| Compound | Symmetry | Case | Method | Remark | Result | experiment |
|---|---|---|---|---|---|---|
| trigonal Zn3S2Te | P3m1 | biaxial ε_∥ = -1.5%, (0001) plane | DFT (r2SCAN) | - | unit cell dimension a 3.925 Å; unit cell dimension c 9.857 Å; ρ 4.896 g/cm^3; mean NN distance 2.369 Å; shortest bond length from Zn to its first coordination sphere 2.308 Å; longest Zn bond length in the first coordination shell 2.628 Å | - |
| monoclinic AuCuGa2TeSe3 | Cm | - | WC | doubtful: it includes the strain energy of another functional's geometry | energy relative to the composition-weighted average of AuCuGa2Te4 and AuCuGa2Se4 in their I-42m forms 11.96 meV/atom | - |
| rhombohedral Hf2Zr3Rh | R-3m | - | DFT (r2SCAN) | - | DOS within ~0.2 eV of E_F 1.130 states/eV per atom; Drude ħω_p (rms average over x, y and z) 3.385 eV; Drude ħω_p (ab-plane component) 2.999 eV; Drude plasma frequency for light polarized along c 4.048 eV; direction-averaged ρλ 14.55 10⁻¹⁶ Ω m²; ab-plane ρ × λ 17.82 10⁻¹⁶ Ω m² | - |
| Fr2LiScBr2Cl4 | I4/mmm | - | TASK | doubtful | harmonic mean of the directional hole effective masses 1.491 mₑ | - |
| B2 RuTi | Pm-3m | - | DFT (LDA) | - | DOS within ~0.4 eV of E_F 0.298 states/eV per atom | - |
| tetragonal TiAg2Au | I4/mmm | - | optB88-vdW | - | DOS within ~0.2 eV of E_F 0.847 states/eV per atom; average Fermi velocity 2.619 10⁵ m/s; spin polarisation of the electronic states near the Fermi level 9.03 %; maximum spin magnetic moment on a single atom 0.395 μB | - |
| rhombohedral Te2P2S | R-3m | - | BEEF-vdW | - | harmonic mean of the directional hole effective masses 0.317 mₑ; isotropic shear modulus μ (Hill approximation) 20.03 GPa; VRH Young's modulus 49.06 GPa; C11 107.7 GPa; C12 20.33 GPa | - |
| rhombohedral KNO3 | R3m | - | optB86b-vdW | doubtful: it relaxed to a cell whose proportions differ from the given one's by over 8% | formation energy per atom -1.2 eV atom⁻¹ | KNO3 (Pnma): formation enthalpy -494.63 kJ/mol (298.15 K) |